Calculated properties

TlSc$_{3}$O [Pm$\bar{3}$m] by GGA-PBEsol -> Poisson's ratio (Hill average) 0.237, longitudinal speed of sound in a polycrystal 5.413 km/s, transverse speed of sound in a polycrystal 3.177 km/s, elastic Debye temperature 407.5 K
SnPtZr$_{6}$ [Pm$\bar{3}$] by GGA-PBEsol -> Poisson's ratio (Hill average) 0.310, longitudinal speed of sound in a polycrystal 4.782 km/s, transverse speed of sound in a polycrystal 2.510 km/s, elastic Debye temperature 305.9 K
Cr6WSi [Pm-3] by HSE06 hybrid DFT -> Poisson's ratio (Hill average) 0.324, longitudinal speed of sound in a polycrystal 6.870 km/s, transverse speed of sound in a polycrystal 3.505 km/s, elastic Debye temperature 511.9 K
Ag$_{5}$Sr [F$\bar{4}$3m] by HSE06 hybrid DFT -> Poisson's ratio (Hill average) 0.396, longitudinal speed of sound in a polycrystal 3.085 km/s, transverse speed of sound in a polycrystal 1.280 km/s, elastic Debye temperature 154.9 K
HfK$_{2}$PoO$_{6}$ [Fm$\bar{3}$m] by r2SCAN meta-GGA -> Poisson's ratio (Hill average) 0.221, longitudinal speed of sound in a polycrystal 6.582 km/s, transverse speed of sound in a polycrystal 3.938 km/s, elastic Debye temperature 541.5 K
NiLiNa$_{2}$H$_{6}$ [Fm$\bar{3}$m] by DFT-LDA -> Poisson's ratio (Hill average) 0.204, longitudinal speed of sound in a polycrystal 6.176 km/s, transverse speed of sound in a polycrystal 3.765 km/s, elastic Debye temperature 609.5 K
neon [Fm$\bar{3}$m], at 4 gigapascals by DFT-LDA -> Poisson's ratio (Hill average) 0.344